DFT results

(1 1 0) tetragonal Ir5Nb4V surface [P4/mmm], 8.0 Å film by HSE06 (remark: doubtful: it includes the strain energy of another functional's geometry) => surface energy 3.16 J/m²
tetragonal PbSn [I-4m2] by MS2 => DOS near EF (about ±0.4 eV) 0.522 states/eV per atom, alloy formation energy referenced to the I41/amd phases of tin and lead 29.19 meV atom⁻¹
Ta2Mo [C2/m], W substituting for Mo, 1 in 12 by r2SCAN => ΔE_sub 0.20 eV
orthorhombic magnesium orthogermanate (Mg2GeO4) [Fddd], neutral Mg vacancy, 28-atom cell, from the pure elements by vdW-DF-cx (remark: doubtful: it includes the strain energy of another functional's geometry) => formation enthalpy 8.88 eV
Hf4Zr3C3N4 [Cm], P substituting for C (site 2 of 3), 1 in 9 by r2SCAN => DOS near EF (about ±0.4 eV) 0.246 states/eV per atom
Ru8GeSi7 [P4/mmm] by PBEsol => E_form -0.66 eV/atom
Hf4CuP [P4/mcc] by r2SCAN+SOC => DOS near EF (about ±0.4 eV) 0.772 states/eV per atom
wattersite CrHg5O6, neutral Hg vacancy (site 2 of 3), 24-atom cell, from the pure elements by MS2 (remark: doubtful: it includes the strain energy of another functional's geometry) => formation enthalpy 1.37 eV